First-principles data

* OsBaO₅ (R32): r2SCAN+rVV10 V/N 14.5 Å^3/atom
* SnTi₂PbO₆ (P1̄), compare: mixture: BEEF-vdW against the same mixture formation energy from competing phases (BEEF-vdW) -44 meV atom⁻¹
* Ag(100)/MgO/MgO/NiO at −2% strain: VASP (PBE+U) work function (WF) 3.66 eV, ordering energy 55.4 meV, separation work 0.343 J m⁻²
* NbBa₂RbO₅ (I4/mcm): r2SCAN enthalpy of formation -2.79 eV per atom
* PbLi₂O₃ (C2/m): HSE06 calculated band gap 3.01 eV
* beryllium-doped GaAs with a dopant concentration of 10^19.9 cm⁻³, annealed at 350 °C after growth at 1000 °C, an anion share of 0.5 and a hydrogen partial pressure of 10^−3.5 bar: VASP (PBEsol with hybrid band edges) (remark: in holes, at the solubility limit) log10 of the doping limit per cubic centimeter 20.23
* InPt₂La₂Ge₃ (Immm): PBEsol enthalpy of formation -0.95 eV per atom
* 10 µm of 2H-GaInN2, doped to 6e15 cm⁻³: PBEsol energy relative to the constituent binaries 77.2 meV atom⁻¹
* ilmenite-type ZnGeO₃ (R3̄): PBEsol mass per unit volume 6.23 g/cm³
* SnS containing 10^19.5 Na atoms/cm³, grown at 650 °C and anion richness 1 (0 = anion-poor, 1 = anion-rich): HSE (33% exact exchange) defect energies in mass action (remark: in holes, at the solubility limit) log10 of the doping limit per cubic centimeter 20.13
* PON (P3₂): r2SCAN mass per unit volume 3.02 g/cm³, formation energy with respect to competing phases 27 meV atom⁻¹, E_coh per atom 4.93 eV per atom
* CdTe containing 10^20.5 Li atoms/cm³, grown at 1000 °C and anion richness 1 (0 = anion-poor, 1 = anion-rich): VASP (PBEsol) log₁₀ of the hole density in cm⁻³ 20.02, acceptor level measured from the valence-band edge 0.0498 eV, log10 of the solid solubility limit in atoms/cm³ 21.42, dopant supersaturation -0.161 eV
* Si–NH–Si dimer capped with F (left) and Cl (right) at +1 percent applied strain: VASP (PBE, initial state) Si 2p binding energy shift of the right atom 0.77 eV
* TiCrO₅ (Cc): r2SCAN+rVV10 mass per unit volume 3.30 g/cm³, E_coh per atom 5.66 eV per atom
* BiSbTe₃ (R3m): r2SCAN+rVV10 V/N 34.0 Å^3/atom
* GaAlSeS2 (P-3m1), (0001) surface: band alignment in G0W0 (on r2SCAN's bands) ionization energy (G0W0) 8.37 eV, depth of the G0W0 conduction band minimum below the vacuum level at the most stable surface 5.28 eV
* Ni₂NdGe₂ (I4/mmm), (103) slab: PET-MAD, on a structure that it relaxed and DFT didn't H adsorption energy from a machine-learned potential (structure relaxed with the same potential) -0.08 eV, C adsorption energy from a machine-learned potential (structure relaxed with the same potential) 2.48 eV, energy of adsorption of CH₃ from a machine-learning force field (MLFF) at the MLFF-relaxed geometry 0.48 eV
* Mg₄P₆N₁₂S (I4̄3m): HSE06 calculated band gap 6.35 eV
* LaCoO3 (P21/m), element: O, temperature: 1200, vacancies: 2: PET-MAD, by classical dynamics log σ_ion (or upper bound) for O from uMLIP MD at T = 1200 K and 2% O-site vacancy concentration -0.32 S/cm, O diffusion activation energy E_a (2% of O sites vacant, MD with a universal MLIP) 0.24 eV
* Sn₅Ni₃Cs₂ (R3̄m): PBE total magnetic moment per atom 0.00 μB per atom
* Nb₂Ta₂Ba₅O₁₅ (P3̄m1): r2SCAN mass per unit volume 7.09 g/cm³, formation energy with respect to competing phases 8 meV atom⁻¹, E_coh per atom 6.65 eV per atom
* LiCuSb (F-43m): r2SCAN enthalpy of formation -0.35 eV per atom
* zinc-doped GaSb with a dopant concentration of 10^20.37 cm⁻³, annealed at 400 °C after growth at 700 °C, an anion share of 0.8 and a hydrogen partial pressure of 10^−1 bar: HSE (33% exact exchange) defect energies in mass action (remark: in holes, at the solubility limit) log10 of the doping limit per cubic centimeter 20.53
* ZnCdSrF₆ (Cmc2₁): r2SCAN total magnetic moment per atom 0.00 μB per atom
* Pd₂LuCa (Fm3̄m), (110) slab: r2SCAN work function 3.07 eV
* ScSrSb (P4/nmm): r2SCAN+rVV10 V/N 29.8 Å^3/atom
* Ni₃Sb₂Se₂ (R3̄m): r2SCAN mass per unit volume 7.26 g/cm³, formation energy with respect to competing phases 37 meV atom⁻¹, E_coh per atom 3.71 eV per atom, Fermi-level density of states 0.29 per eV per atom
* LaNaO₂ (I4₁/amd): r2SCAN stabilisation energy of the self-trapped hole relative to the delocalised hole 0.13 eV, single-particle level of the hole polaron measured from the VBM 1.57 eV
* TiInAsO₆ (P312), compare: mixture: PBE volume per atom (PBE) 11.25 Å^3/atom, formation energy ΔE_f at the Perdew–Burke–Ernzerhof level -1.882 eV per atom
* ThPd₃Se₄ (Pm3̄n): r2SCAN+rVV10 incompressibility 101 GPa, shear modulus 20 GPa, Young's modulus 57 GPa
* CrB (Cmcm): r2SCAN enthalpy of formation -0.42 eV per atom; vs measured: formation enthalpy -75.4 kJ/mol (orthorhombic)
* TcLi₃O₅ (P1̄): r2SCAN+rVV10 enthalpy of formation -1.91 eV per atom